Computed values

A nanosheet of HfPt4S4Se6 [C2/m, #12] (thickness 1 layer) was studied in HSE06+D3(BJ), where its calculated band gap equals 1.9 eV.

Ta5Nb2MoC8 [Pm, #6] was studied in HISS, where its calculated band gap equals 0.0 eV.

Within HISS, a nanosheet of H3CdSI3 [P1, #1] (thickness 1 layer) is found to have a calculated band gap of 4.3 eV.

The (11-20) surface of LiSnBr3 [R3c] (7.2 Å film) was studied in rev-vdW-DF2, where its calculated band gap equals 3.0 eV.

Within HSE03+SOC, Zr2MoAu (110) [P4/mmm, #123] (film 7.2 angstroms in thickness) is found to have a calculated band gap of 0.0 eV.

Within HISS, Ti2PbN [R-3m] is found to have a calculated band gap of 0.0 eV.

CsPo (11-20) [P63/mmc, #194] (film 9.3 angstroms in thickness) was studied in HSEsol, where its calculated band gap equals 0.0 eV.

The (11-20) surface of CoNiCu3 [R3m] (6.2 Å film) was studied in HISS, where its calculated band gap equals 0.0 eV.

Sc4PdCu2Ga [R-3m] was studied in HSE06, where its calculated band gap equals 0.0 eV.

Within r2SCAN, La3ScO6 (010) [Amm2, #38] (film 9.3 angstroms in thickness) is found to have a calculated band gap of 3.3 eV.

Within HISS, ZrTa3Al2C2 (11-20) [P3m1, #156] (film 7.8 angstroms in thickness) is found to have a calculated band gap of 0.0 eV.

FeCo4Ni4 (001) [I4/mmm, #139] (film 3.5 angstroms in thickness) was studied in PBEsol, where its calculated band gap equals 0.0 eV.